transition-state theory on ωB97M-V//r2SCAN+rVV10 predicts that the reaction [C4H12NSi]* + Ru(dmbd)(CO)3 → [C4H12NSi]Ru(dmbd)(CO)2* + CO (Ru(dmbd)(CO)3 = tricarbonyl(2,3-dimethylbutadiene)ruthenium) at a full inhibitor layer of bis(dimethylamino)dimethylsilane (bound by SiMe2(NMe2)2 + H* → SiC4H12N* + C2H7N; 0.7 per nm²) on methylated amorphous SiO2 (a model of SiOCH), with 2.8 Si-CH3 and 1.4 OH per nm² (1.45 nm² cell, gas at 10 Pa) (remark: not checked against measurements; an unconfirmed saddle; one patch of a glass that a learned potential made; the slab may have a lower form; with estimated vibrations) has an Arrhenius activation energy of the surface reaction starting from the adsorbed state at 250 °C of 1.81 eV, a log10(k/s⁻¹) from the adsorbed state at 250 °C of -5.5, a log10 of the backward rate constant (s⁻¹) at 250 °C of 4.6 and a log10 of the reactive sticking coefficient at 250 °C of -18.5.